KNa2Au3SbP (space group R3m), +1.6% biaxial strain in the (0001) plane, other dimensions held / PET-OMat-S (machine-learned potential) / lowest ω_opt(Γ) (< 0 if imaginary): 32.89 cm^-1
CaO2 (space group C2/c), +1% uniaxial deformation along [010] / r2SCAN+D4 / lowest ω_opt(Γ) (< 0 if imaginary): 172.2 cm^-1 / ⟨ε_∞⟩: 3.208 / direction-averaged n(0): 1.791 [lab value: unstrained CaO2 (tetragonal, I4/mmm): refractive index = 1.895 (at 589 nm)]
Ba6Se3TeS2 (space group C2/m), -3% (001) biaxial strain / r2SCAN+D4 / lowest ω_opt(Γ) (< 0 if imaginary): 49.36 cm^-1 / ⟨ε_∞⟩: 4.901 / direction-averaged n(0): 2.214
Zr2SSeTe2 (space group P3m1), +1% uniaxial deformation along [11-20] / r2SCAN+D3(BJ) / lowest ω_opt(Γ) (< 0 if imaginary): 23.60 cm^-1